Calculated properties

When TiMnIr2Co2Al2 (space group P-4m2) is calculated with r2SCAN, the lattice parameter a is 4.170 Å and the c-axis length is 6.014 Å.
We ran PBEsol on Zr5Mo (101) (space group P4/mmm, tetragonal) (6.4 Å film) and found that its work function is 3.47 eV.
When Ti4Ga5Sn (110) (space group P4/m, tetragonal) (4.5 Å film) is calculated with HSEsol (remark: doubtful: it includes the strain energy of another functional's geometry), the γ_surf is 2.18 J m⁻².
When the point defect Cd_Cu in CaCu2O4 (space group Pmna, orthorhombic) (1 in 8) is calculated with r²SCAN+D4, the cell spin magnetic moment is 1 Bohr magnetons and the maximum local spin moment is 0.372 Bohr magnetons.
When the neutral point defect V_Ga (site 4 of 6) in Ga6Al2N5P3 (space group Pm, monoclinic) (32-atom cell) is calculated with MS1, the calculated gap between the highest occupied and lowest unoccupied levels is 0.000 eV.
We ran MACE-MPA-0 (machine-learned potential) on Ba2MgO3 (001) (space group C2/c, monoclinic) (12.5 Å film) and found that its γ_surf is 0.68 J m⁻².
When MoCo3 (space group Pmmn, orthorhombic) is calculated with r²SCAN+rVV10, the net magnetization is 0.50 Bohr magnetons per atom.
When ZnHfN2 (space group I-42d, tetragonal) is calculated with r2SCAN, the average volume per atom is 13.4 A^3/atom.
When the point defect W_Sc in ScFe4Ga (space group F-43m, cubic) (1 in 4) is calculated with r²SCAN+rVV10 (remark: doubtful: it includes the strain energy of another functional's geometry), the substitutional energy is 1.49 eV.
When FeCoPt4Ni2 (100) (space group I4/mmm, tetragonal) (7.6 Å film) is calculated with PBEsol, the γ_surf is 2.52 J m⁻².
When the point defect In_Sb (site 2 of 3) in GeSb3Se6 (space group P1, triclinic) (1 in 9) is calculated with r²SCAN+D3(BJ) (remark: doubtful: the cells may differ in a second way, such as a distortion that only some of them made, so their differences needn't come from the stated change), the average DOS within approximately ±0.4 eV of the Fermi level is 0.168 states/eV per atom.
We ran PET-OMat-S (machine-learned potential) on Zr3Rh2NiGa3 (space group P-62m, hexagonal) and found that its lowest ω_opt(Γ) (< 0 if imaginary) is 105.8 cm-1.